Computed values

A vacancy of Cd next to interstitial H in zinc-blende CdTe (space group F-43m) (in its lowest form at each charge) was studied in HSE06 (remark: not checked against measurements), where its relaxation volume (charge -1, Fermi level at the valence band top) equals -16.2 Å³, its relaxation volume (charge -1, Fermi level at the conduction band bottom) equals -30.0 Å³, its slope of the formation energy with tensile biaxial strain in the (001) plane (charge -1, Fermi level at the valence band top) equals 28 meV/%, its slope of the formation energy with tensile strain under uniaxial stress along [110] (charge -1, Fermi level at the valence band top, minimum over orientations) equals 10 meV/% and its slope of the formation energy with tensile strain under uniaxial stress along [110] (charge -1, Fermi level at the valence band top, maximum over orientations) equals 18 meV/%.
Within HSE06 on r²SCAN geometries, Si_i at the C core of the Lomer edge dislocation in SiC (carborundum) (space group F-43m, #216) (Burgers vector 1/2⟨110⟩, line along ⟨110⟩, glide plane (001), core structure: 5/7 ring, one defect per 12.3 Å of line) (remark: the same calculation in r2SCAN missed its lab check in Si; may be much too strong, as the cell's other dislocations add to the shear; an electronic state is unsure; the crystal between the cell's cores is strongly sheared) is found to have a binding energy to the dislocation (positive if they attract, Fermi level 0.34 eV above the valence band) of 2.59 eV and a binding energy to the dislocation (positive if they attract, Fermi level 2.18 eV above the valence band) of 5.63 eV.
Within transition-state theory on r²SCAN+rVV10, the reaction O-GaCl2* + H2O → O-GaCl(OH)* + HCl (co-reactant's ligand exchange; following O-H* + GaCl3 → O-GaCl2* + HCl; the grafted Ga is bonded to one O and one OH of the surface) on hydroxylated bixbyite In2O3(111) with 3.4×10¹⁴ cm⁻² bridging OH groups (1.78 nm² supercell) (remark: this method missed its lab check on barriers; a lower path may exist; the barrier may be largely the molecule's release from another site; the products lie above the transition state) is found to have a log10 of the rate of crossing the barrier in s⁻¹ (from the gas at 1 Torr, per free site, 300 °C) of 0.7, a log10 of the rate of crossing the barrier in s⁻¹ (from the gas at 1 Torr, per free site, 400 °C) of 1.1, a log10 of the rate constant of crossing the barrier in s⁻¹ (from the adsorbed state, 100 °C) of -4.0, a log10 of the rate constant of crossing the barrier in s⁻¹ (from the adsorbed state, 200 °C) of -0.2, a log10 of the rate constant of crossing the barrier in s⁻¹ (from the adsorbed state, 300 °C) of 2.3 and a log10 of the rate constant of crossing the barrier in s⁻¹ (from the adsorbed state, 400 °C) of 4.1.
Hf migration by the vacancy mechanism in MoN (space group Pnma) (on Mo's site, paired with a vacancy of Mo, axes b < c < a) was studied in RPBE on r²SCAN geometries (remark: not checked against measurements; the perfect host can distort, which makes this less sure; a structure wasn't relaxed in its final electronic state), where its solute-vacancy binding energy (positive if they attract) equals 0.48 eV.
Within rev-vdW-DF2, the reaction CH3C* → CH2C* + H* on Co/Si-terminated CoSi2(110) is found to have a C-H distance in the transition state (breaking bond) of 1.73 Å, a magnitude of the transition state's imaginary frequency (rigid slab) of 756 cm-1, a net Bader charge on the adsorbate in the transition state of -1.60 e and a zero-point correction to the forward barrier of -0.13 eV.
Pd on Ti's site in rutile TiO2 (space group P42/mnm) (charge -2, spin 1, about D2h symmetry, nucleus: Ti with 6 O at 1.86 to 2.00 Å, 3.57 Å from the atom with the most spin, mean of 4 alike) was studied in DD-PBE0 on HSE06 geometries (remark: hardly checked against measurements for such a metal; the orbital term is left out, and may be large), where its axial ⁴⁷Ti hyperfine coupling b (A∥ = a + 2b) equals 0.35 MHz.
Within r²SCAN, the Zn–As complex (Zn_Si–As_Si) in diamond cubic elemental silicon (N↑ − N↓ equivalent to 1 μB at q = 0 and 0 μB at q = -1) (remark: less sure for a partly filled level; depends on the cell's size) is found to have a mass-weighted displacement ΔQ between the charge states (0/-1) of 0.64 amu^½ Å and a largest displacement of an atom between the charge states (0/-1) of 0.03 Å.
Within binary-encounter-Bethe (BEB) theory on G0W0 levels//ωB97X-D3(BJ), gaseous NbF2Cl (name: chlorodifluoroniobium) (remark: not checked against measurements) is found to have a peak total electron-impact ionization cross section of 10.4 Å² and an electron energy at the peak of the ionization cross section of 84 eV.
An O atom (neighbours Ga at 1.87 Å (which has 4 O), In at 2.13 Å (6 O), In at 2.35 Å (6 O), In at 2.43 Å (5 O)) in amorphous In-Ga-Zn-O (In:Ga:Zn = 5:1:6) (defect-free, melt-quenched sample 7) was studied in r²SCAN ΔSCF (remark: not checked against measurements; a learned potential made the glass), where its core-level O 1s binding-energy shift (relative to its element's mean in the defect-free film) equals 0.15 eV.
Within HSE06 on r²SCAN+rVV10 geometries, polar orthorhombic Hf0.5Zr0.5O2 (space group 29) with cation-site Ba at 6.25% and compensating O vacancies on 3.12% of the O sublattice ((001) film, biaxial strain ε = -2%, one Hf15Zr15Ba2O62 quasirandom cell, lowest-lying unconstrained +P to −P path found, 32 f.u.) is found to have a calculated band gap (at the transition state) of 5.44 eV.
Within r²SCAN, BAs (F-43m) with Ge on 3.12% of the As sites (1.1×10²¹ cm⁻³) (periodic array of neutral dopants, at the undoped r2SCAN lattice, no spin-orbit coupling) (remark: not checked against measurements) is found to have a Fermi level below the valence band edge of 0.377 eV and a Fermi level below the conduction band edge of 1.678 eV.
Within HSE06, a Se atom occupying an O lattice site (Se_O) in monoclinic hafnium dioxide (space group P2_1/c, #14) (charge +3, spin 1/2, on the O site with 3 Hf at a mean 2.08 Å, about C1 symmetry, nucleus: O with 3 Hf at 2.07 to 2.16 Å, 2.53 Å from the atom with the most spin) (remark: this charge is never the stable one) is found to have a principal ¹⁷O hyperfine value (smallest in size) of -18.5 MHz, a principal ¹⁷O hyperfine value (middle in size) of -18.7 MHz, a principal ¹⁷O hyperfine value (largest in size) of -73.1 MHz and a core-polarization part of the isotropic ¹⁷O hyperfine coupling of 15.1 MHz.
the gas-phase ion-pair formation e⁻ + BMe2(acac) → BMe2⁺ + acac⁻ + e⁻ (acac: acetylacetonato) was studied in ωB97M-V//ωB97X-D3(BJ) (remark: not checked against measurements), where its thermochemical threshold energy at 0 K equals 8.82 eV.
layered hexagonal phase of GaN containing calcium at 16.7% and hafnium at 16.7% of the cation sites, constrained to stay flat (epitaxially strained to the (0001) plane of the wurtzite phase at -2% biaxial strain, single Ga32Ca8Hf8N48 SQS) was studied in r²SCAN (remark: not checked against measurements), where its lattice constant a equals 3.288 Å and its lattice constant c equals 5.499 Å.
the gas-phase protonolysis TS for Ti(CH3)Cl3 + HCOOH → Ti(HCOO)Cl3 + CH4 (reaction path with spin multiplicity 1) was studied in ωB97X-D3(BJ), where its Ti-C distance (breaking bond) equals 2.25 Å, its Ti-C Mayer bond order (breaking bond) equals 0.78, its H-O distance (breaking bond) equals 1.20 Å, its H-O Mayer bond order (breaking bond) equals 0.49, its Ti-O distance (forming bond) equals 2.06 Å and its Ti-O Mayer bond order (forming bond) equals 0.59.
A W atom (in Cl4W; bonded to 4 Cl, and to 3 Ru of the surface) of reacted WCl6 (split into Cl4W (on Ru) and 2 × Cl (on Ru)) on Ru(0001) (clean surface) (adsorbate coverage of 0.99 per nm²) was studied in r²SCAN on r²SCAN+rVV10 geometries (remark: other products may be lower), where its Bader charge of W (ground state) equals 1.57 e, its Bader charge of W (with the core hole, counting its charge) equals 1.14 e, its local spin moment of W (ground state) equals 0.00 μB, its local spin moment of W (with the core hole) equals 0.59 μB and its adsorbate's gain of Bader electrons with the core hole (which overstates the charge transfer) equals 1.24.
Within PW6B95-D3(BJ)//ωB97X-D3(BJ), the reactant complex of the gas-phase protolysis YCp3 + HCOOH → Y(HCOO)Cp2 + CpH (spin-zero state) (remark: not checked against measurements) is found to have an enthalpy at 298 K relative to the separated reactants of -62.1 kJ/mol.
Within r²SCAN ΔSCF on r²SCAN+rVV10 geometries, an F atom (bonded to Ga of the surface) of the adsorbed product of the step WF6 → WF5* + F* on clean GaAs(110) surface (adsorbate coverage of 0.74 per nm²) (remark: its lab check passed, but had no case like this; the product may have lower forms; less sure, as electrons probably drifted into a level that the hole pulls down) is found to have a core-level F 1s binding energy (from the vacuum level of the adsorbate-free surface, calibrated to one measured line) of 688.13 eV.
Within DD-PBE0 on HSE06 geometries, the N–Ge complex (N_O–Ge_Y) in bixbyite yttrium(III) oxide (charge -1, spin 1/2, on the Y site with 6 O at a mean 2.28 Å, about C1 symmetry, nucleus: O with 1 Ge at 1.95 Å and 3 Y at 2.31 to 2.48 Å, 1.95 Å from the atom with the most spin) (remark: this charge is never the stable one) is found to have an isotropic ¹⁷O hyperfine coupling a of -80.0 MHz, an axial ¹⁷O hyperfine coupling b (A∥ = a + 2b) of -15.3 MHz, a quadrupole coupling eQVzz/h of ¹⁷O of -4.97 MHz and a net spin on the atom (in its Voronoi cell) of 0.102 electrons.
Within HSE06-D3(BJ)//r²SCAN+rVV10, the etch step *Ga + *SbH2 + HBr(g) → *Ga-Br + SbH3(g) (HBr turning SbH2 into SbH3; once the site has reacted with 2 HBr) on pristine GaSb(110) (cell area 1.58 nm²) (remark: its k-points omit Γ, so the gap may be too wide) is found to have a calculated gap of the thin slab with its surface states (before the step) of 1.64 eV, a highest occupied level of the slab (before the step, relative to vacuum) of -5.62 eV, a lowest unoccupied level of the slab (before the step, relative to vacuum) of -3.98 eV, a calculated gap of the thin slab with its surface states (after the step, with any gaseous product gone) of 1.61 eV, a highest occupied level of the slab (after the step, with any gaseous product gone, relative to vacuum) of -5.93 eV and a lowest unoccupied level of the slab (after the step, with any gaseous product gone, relative to vacuum) of -4.31 eV.
The P–B complex (P_Si–B_Si) in α-quartz silicon dioxide (net magnetization 0 μB (q = 0), 1 μB (q = -1), metastable geometry for q = 0) was studied in r²SCAN (remark: one charge is never the lowest (negative U); such values missed their lab check), where its relaxation energy (charge 0, from the geometry of charge -1) equals 3.52 eV, its Huang Rhys factor (charge 0, from the geometry of charge -1) equals 80, its effective phonon energy (charge 0, along the 0/-1 configuration coordinate) equals 41 meV, its effective phonon energy (charge -1, along the 0/-1 configuration coordinate) equals 43 meV and its emission width at 0 K (hole capture at charge -1) equals 0.81 eV.
Within ωB97X-D3(BJ), gaseous ScEt2(OH) (name: diethyl(hydroxo)scandium) is found to have a zero-point energy of 3.765 eV.
Within RPBE on r²SCAN+rVV10 geometries, the TaN/o-Hf0.5Zr0.5O2/TaN stack in short circuit ((001)-oriented Pca2_1 film, Ta-terminated (111) electrodes) (8 cation planes across the film, ordered alloy, misfit taken up by straining the rock-salt TaN, abrupt single-domain approximation, P measured from cubic fluorite, 1/2 O inserted per terminal cation at the top interface, upward polarization) (remark: the same calculation in HSE06 missed its lab check; an electrode reconstructed) is found to have an electron barrier (interface that the polarization points away from) of 0.89 eV, an electron barrier (interface that the polarization points toward) of 0.99 eV, a hole barrier (interface that the polarization points away from) of 3.28 eV and a hole barrier (interface that the polarization points toward) of 3.18 eV.
An ordered monolayer of the carboxylic acid C7H5F9O2 (R-COOH → RCOO* + ½ H2, R = 1H,1H,2H,2H-perfluorohexyl) on unmodified tungsten (110) (Γ = 2.83 molecules nm⁻², 1/cell) was studied in BEEF-vdW on rev-vdW-DF2 geometries (remark: not checked against measurements), where its work function of the uncoated surface equals 5.07 eV.
Within ωB97X-D3(BJ), the transition structure for formation of BHBr2 and SiHBrCl2 via gas-phase ligand exchange of BBr3 with SiH2Cl2 (reaction path with spin multiplicity 1) is found to have a magnitude of the imaginary frequency of 121 cm-1, a B-Si distance (additional bond between the two reactants) of 2.52 Å, a B-Si Mayer bond order (additional bond between the two reactants) of 0.15 and a total Hirshfeld charge on the first reactant's atoms of -0.12 e.
An O atom (bonded to 2 Ga and 1 Zn at 1.84 to 1.98 Å) in amorphous Ga-Zn-O with Ga:Zn = 5:1 (defect-free, melt-quenched sample 7) was studied in LAK on r²SCAN geometries (remark: such values missed their lab check; a learned potential made the glass), where its quadrupole coupling C_Q of ¹⁷O equals 5.19 MHz.
Within r²SCAN, the N-O pair (both atoms off-center substitutionals on Ni sites) in NiSi (nickel monosilicide) (space group Pnma, #62) (structure type: MnP, supercell size: 96 sites) (remark: not checked against measurements; may include binding to the vacancies beside the guests; the two sharing one site, which wasn't tried, may be lower; the interaction reaches far, so further shells and periodic images may matter) is found to have a binding energy (of the most stable configuration found, positive if they attract) of 1.788 eV.
A Ni atom occupying a Sn lattice site (Ni_Sn) in rutile stannic oxide (net magnetization 0 μB (q = 0), 1 μB (q = -1), metastable geometry for q = -1) was studied in r²SCAN (remark: such barriers missed their lab check, and real ones can be far lower), where its classical capture barrier from the configuration-coordinate curves (electron capture at charge 0) equals 0.00 eV, its Marcus capture barrier (electron capture at charge 0) equals 0.00 eV, its classical capture barrier from the configuration-coordinate curves (hole capture at charge -1) equals 0.04 eV and its Marcus capture barrier (hole capture at charge -1) equals 0.03 eV.
The etch step NF3(g) → F (on 1 Si) + NF2 (on 1 Ge) (NF3 breaking its N-F bond) on bare Si0.5Ge0.5(100), with buckled dimers (p(2×2)) (1.22 nm² cell) was studied in r²SCAN+rVV10 (remark: its k-points omit Γ, so the gap may be too wide; one random arrangement of the alloy), where its highest occupied level of the slab (before the step, relative to vacuum) equals -5.29 eV and its lowest unoccupied level of the slab (before the step, relative to vacuum) equals -4.72 eV.
Pd on Ga's site in wurtzite GaN (space group P63mc) (charge 0, spin 3/2, about C3v symmetry, nucleus: N with 4 Ga at 1.94 to 1.95 Å, 4.92 Å from the atom with the most spin, mean of 3 alike) was studied in PBEsol on HSE06 geometries, where its isotropic ¹⁴N hyperfine coupling a equals 1.08 MHz, its axial ¹⁴N hyperfine coupling b (A∥ = a + 2b) equals 0.33 MHz, its quadrupole coupling eQVzz/h of ¹⁴N equals 0.06 MHz and its net spin on the atom (in its Voronoi cell) equals 0.018 electrons.
Within RPBE//rev-vdW-DF2, atomic I adsorbed on Si-terminated tetragonal MoSi2(112) precovered with 14.5 O per nm² (1.24 nm² cell) (remark: the same calculation in rev-vdW-DF2 missed its lab check on clean surfaces; the surface itself rearranges; the layer rearranges into a lower form than its reference; the layer has a lower arrangement that the search missed; may include a further rebuilding of the surface) is found to have an adsorption energy (negative if bound) of -3.29 eV and a change in adsorption energy from the clean surface (positive if weaker) of -0.97 eV.
The band of the symmetric N-H stretch of weakly hydrogen-bonded NH2 bonded to Si (one mode per cell) at the reacting site after the step N-H* + Si(nPr)(OMe)3 → N-Si(nPr)(OMe)2* + MeOH on β-Si3N4(0001) covered with NH2 (6.0 nm⁻²) and NH (6.0 nm⁻²) (1.5 nm² surface cell) was studied in PBEsol (remark: not checked against measurements; the product may have lower forms), where its infrared intensity (per cell, field normal to the surface) equals 0.6 km/mol.